Calculations on Li₂TaNbO₆ [R3, rhombohedral] with PW91 (remark: doubtful: it includes the strain energy of another functional's geometry) yield an energy of mixing from LiNbO3 and LiTaO3 in the R3c structure of 1.949 meV/atom.